Computed values

* ScFeCl$_6$ in R3: rev-vdW-DF2 energy of formation -1.56 eV/atom
* GeSiN$_2$O in Cm, neutral N vacancy (VN) (next to 1 Ge and 2 Si), 30-atom cell: PBEsol mean outward shift of the defect site's first shell of neighbours -0.066 Å, largest shift of a host atom 0.419 Å
* PtCoOSe in R3m, (11$\bar{2}$0) slab, 6.3 Å film: revPBE (remark: doubtful: it includes the strain energy of another functional's geometry) surface energy 0.52 J/m2
* ordered Mg$_{0.5}$Zn$_{0.5}$O in P3m1, substitutional Ga on the Zn site (GaZn) (site 2 of 2), 25% Ga: PBEsol lattice constant a 3.291 Å, lattice constant c 10.29 Å, mean distance from the doped site to its 4 nearest neighbours 1.987 Å, change in volume per atom 1.705 %
* Hf$_2$CN in R$\bar{3}$m, (11$\bar{2}$0) slab, 9.7 Å film: PBEsol work function 3.41 eV
* InAl6P7 in Cm, neutral P vacancy (site 5 of 7), 42-atom cell: PBEsol0 (remark: doubtful) calculated widest gap near the Fermi level 0.562 eV, net spin moment of the cell 1 μB
* vacancy-ordered double perovskite rubidium hexachloroplatinate(IV): PBE calculated band gap 1.86 eV
* SiO2, (110) film, about 12 Å thick, with S for the outermost O: HSE06@PBE calculated band gap 4.35 eV
* SnSi5 in P3m1, (11-20) surface, 6.0 Å film, hydrogen-capped: r2SCAN ionization energy 4.97 eV
* ordered Sb$_2$Te$_{2.5}$Se$_{0.5}$ in P1, neutral Te vacancy (VTe) (site 1 of 5), 30-atom cell: PBEsol mean outward shift of the defect site's first shell of neighbours -0.142 Å, largest shift of a host atom 0.404 Å
* NiAg3Al6 in P-3m1: r2SCAN energy of formation -0.11 eV/atom
* hcp Co in P63/mmc: PBEsol lattice constant a 2.455 Å, lattice constant c 3.961 Å; vs measured: a = 2.507, c = 4.072 Å (hcp, 298 K)
* PbGeC$_2$ in P3m1: r2SCAN volume 15.0 Å³/atom
* HfZr2TiO8 in I-4, neutral Ti vacancy, 48-atom cell, from the pure elements: LDA defect formation energy 16.21 eV
* ordered Hg$_{0.25}$Mg$_{0.75}$S$_{0.5}$Se$_{0.5}$ in P3m1: HSE06@PBE calculated smallest direct gap 2.099 eV
* BaSr$_2$Ti$_3$O$_9$ in Cmmm, neutral O vacancy (VO) (site 2 of 4), 30-atom cell: PBE+U largest spin moment on one atom 0.440 μB
* Zr2CoP in P21/m, (010) surface, 5.5 Å film: LDA density of states within about 0.2 eV of the Fermi level 1.038 states/eV per atom
* ordered Ge$_{0.375}$Si$_{0.625}$ in Pm, neutral Ge vacancy (VGe) (site 1 of 3), 32-atom cell: HSE06 calculated gap between filled and empty levels 0.000 eV
* InGaN2 in I-42d, (110) surface, 5.1 Å film: RPBE (remark: doubtful: it includes the strain energy of another functional's geometry) surface energy 1.37 J/m2
* B3 AlSb, (110) slab, 6.5 Å film: PBE (remark: doubtful: it includes the strain energy of another functional's geometry) surface energy 0.57 J/m2
* CdMg2HgSTe3 in Pmm2: PBE volume 32.6 Å³/atom
* Sb2SSeTe in P21/m: PBEsol lattice constant a 7.002 Å, lattice constant b 4.052 Å, lattice constant c 10.16 Å, density 5.741 g/cm³, mean distance to the nearest neighbour 2.752 Å, β of the conventional cell 104.7 °
* Pb$_3$Sn$_2$Se$_4$S in Cm: HSE06 (remark: doubtful: it includes the strain energy of another functional's geometry) energy of mixing from Pb3Sn2S5 and Pb3Sn2Se5 in the C2/m structure 2.598 meV/atom
* Sn$_3$S$_2$Se$_4$ in Cm, 2D sheet, 1 layer: PBE+D3(BJ) cleavage energy 0.35 J/m2
* CaMnSi in P4/nmm, (100) surface, 9.8 Å film: PBE mean distance to the nearest neighbour 2.553 Å, distance between the film's outermost nuclei 8.256 Å, shortest distance between two atoms 2.287 Å
* 3C-SiC in F-43m: LDA energy of mixing from C and Si in the Fd-3m structure -256.3 meV/atom
* PtNiSi$_2$ in Pmn2$_1$: PBE energy of formation -0.56 eV/atom
* fcc Ni, (110) slab, 7.3 Å film: PBE (remark: doubtful: it includes the strain energy of another functional's geometry) surface energy 2.32 J/m2; vs measured: Ni (Fm-3m): mean surface energy = 2.28 J/m²
* NiRh$_2$Te$_4$ in Cm: PBE density of states within about 0.4 eV of the Fermi level 0.607 states/eV per atom
* SrPbPI in R3m, sheet, 1 layer: HSE03 (remark: doubtful) ionization energy 6.42 eV
* Al in Fm-3m, Cd substituting for Al, 3.7% Cd: r2SCAN (remark: doubtful: the k-mesh, or the interpolation on it, may be too coarse) density of states within about 0.4 eV of the Fermi level 0.368 states/eV per atom
* In2GaAsSb2 in P3m1, Te substituting for Sb (next to 1 Ga and 3 In), 1 in 12: PBE (remark: doubtful: it includes the strain energy of another functional's geometry) substitution energy -0.28 eV